Crystal & Space group & System & Theory & Remark & Result \\
\hline
AlInO$_{6}$W & P312 & +2% (10-10) biaxial strain, out-of-plane dimension fixed & PBE0 & - & calculated smallest direct gap 4.500 eV \\
Al$_{3}$BaZn$_{2}$ & P6/mmm & - & PET-OMAD-S (machine-learned potential) & - & volume 20.2 Å³ per atom \\
NbO$_{8}$ScSi$_{2}$ & I-4 & - & DFT-HSE06 & - & calculated smallest direct gap 4.455 eV \\
Si$_{4}$Ta$_{4}$TiZr$_{3}$ & C2/m & - & DFT-PBEsol & - & density of states within about 0.4 eV of the Fermi level 0.604 states/eV per atom; shear modulus (Hill average) 64.65 GPa; Young's modulus (Hill average) 172.0 GPa; highest zone-centre vibration of the computed cell 402.7 cm⁻¹; energy of mixing from TaTiSi and TaZrSi in the I4/mmm structure 5.819 meV/atom; Poisson's ratio (Hill average) 0.330 \\
Al$_{3}$CuLu$_{2}$ & P3m1 & - & DFT-PBEsol & - & lowest optical phonon at the zone centre (negative if imaginary) 95.14 cm⁻¹; resistivity from phonons at 300 K (in the basal plane) 24.30 μΩ cm; resistivity from phonons at 300 K (along c) 61.30 μΩ cm; electron-phonon coupling constant λ 0.318; electrons' mean free path at 300 K 7.864 nm \\
S$_{3}$SeSnTa & P3m1 & - & r2SCAN+rVV10 & - & lowest optical phonon at the zone centre (negative if imaginary) 24.12 cm⁻¹ \\
Mg$_{5}$Si & P-62m & - & DFT-r2SCAN & - & volume 20.7 Å³ per atom \\
SeTe$_{2}$ & P1 & -0.5% equibiaxial strain in (001) & rVV10 & - & energy relative to the unstrained cell 0.429 meV/atom; mean in-plane stress, positive in tension -0.428 GPa \\
Heusler Co$_{2}$MnSn & - & [110] axis strained uniaxially by +1.5% & SevenNet-l3i5 (machine-learned potential) & without LO-TO splitting & highest zone-center phonon 209 cm⁻¹ \\
Ca$_{2}$Pd$_{3}$ & Immm & - & optB88-vdW & doubtful: it includes the strain energy of another functional's geometry & formation energy -0.75 eV per atom \\
AgGaO$_{8}$Se$_{2}$ & C2/m & - & DFT-PBEsol & - & lowest optical phonon at the zone centre (negative if imaginary) 39.74 cm⁻¹ \\
F$_{6}$KRu & R-3 & - & SevenNet-l3i5 (machine-learned potential) & - & bulk modulus 6 GPa \\